Calculated properties

[r²SCAN with HSE06 band edges + a polaron self-interaction correction] cubic yttrium(III) oxide, chlorine at an interstitial site (remark: a lower state may be missing; the guest may have taken a host atom's site; a charge may not be stable; the host's gap may be too narrow; the carriers probably lie mostly on the host's atoms): (0/−) acceptor level above the valence band = 1.68 eV, (0/−) acceptor level below the conduction band = 3.97 eV
[DFT-r2SCAN] O-site N dopant in a-InGaZnO₄ (270 K/ps quench), where the removed O had bonds to Ga (1.84 Å), Zn (1.98 and 2.15 Å) and In (2.20 Å) (remark: a learned potential made the glass; not checked against measurements, and a related check on crystals missed; one site in one model): (+/−) transition level above the valence band = 0.48 eV